DFT results

With r2SCAN, we obtain for InGaS2Se (Cm, no. 8) a compression modulus of 30 GPa. As measured, TiO2 (P42/mnm) has a bulk modulus of 215.5 GPa (rutile, adiabatic, ultrasonic). With PBEsol, we obtain for rutile titanium(IV) oxide a compression modulus of 227 GPa. With PET-MAD-S 1.6 (machine-learned potential), we obtain for Zn3SnPb2As3Sb3 (Cm) a compression modulus of 46 GPa. Calculations on HfInS2 (R-3m, no. 166) with PBEsol yield a compression modulus of 43 GPa. Calculations on Ta3Mn2Ag (P4/mmm, no. 123) with PET-OMat-S (machine-learned potential) yield a compression modulus of 184 GPa. With MACE-MPA-0 (machine-learned potential), we obtain for KRuO3 (R-3, no. 148) a compression modulus of 60 GPa. With PBEsol, we obtain for CsBe4Bi3 (P4/mmm) a compression modulus of 32 GPa. With MACE-MPA-0 (machine-learned potential), we obtain for Mg2Zn3Se4Te (Imm2, no. 44) a compression modulus of 49 GPa. With PET-OMat-S (machine-learned potential), we obtain for AgZnTe2 (I-42d, no. 122) a compression modulus of 40 GPa. Calculations on CoTiF6 (Fm-3m, no. 225) (at the lattice parameters of MnTiF6) with PBEsol yield a compression modulus of 63 GPa. With HSE06, we obtain for Y2GeC (P63/mmc, no. 194) a compression modulus of 89 GPa. With PBEsol, we obtain for fluorite-type palladium dihydride a compression modulus of 170 GPa.